Task: estimate the PET-OMat-S (machine-learned potential) result for MnZnSSe (R3m).
Answer: K_0 69 GPa

Task: estimate the DFT (PBEsol) result for ZnMgS2 (R3m).
Answer: K_0 67 GPa

Q: What does Stillinger-Weber (force field) give for Cd2ZnS3 (P3m1)?
A: The K_0 is 74 GPa.

Q: What does SevenNet-l3i5 (machine-learned potential) give for Sn3Hf2O10 (R-3m)?
A: The K_0 is 158 GPa.

Q: What does DFT (PBEsol) give for GaB2N2P (P3m1) (with the lattice vectors of AlB2N2P)?
A: The K_0 is 236 GPa.

Task: estimate the PET-OMat-S (machine-learned potential) result for Ge3Si7 (R3m).
Answer: K_0 77 GPa

Q: What does DFT (PBE) give for GaInAs2 (P3m1)?
A: The K_0 is 52 GPa.

Task: estimate the DFT (PBEsol) result for PbZrO3 (Pm-3m) (at 5 GPa).
Answer: K_0 191 GPa
When PbZrO3 (orthorhombic perovskite, Pbam) at ambient pressure is measured, the bulk modulus is 154 GPa.

Q: What does DFT (PBEsol) give for Sn2PbSSe2 (P3m1)?
A: The K_0 is 57 GPa.

Q: What does vdW-DF2 give for BiRuY (F-43m)?
A: The K_0 is 72 GPa.

Q: What does optB88-vdW give for MoSi2-type PdZr2?
A: The K_0 is 128 GPa.

Task: estimate the DFT (PBE) result for ZrHfN2 (P4/mmm).
Answer: K_0 261 GPa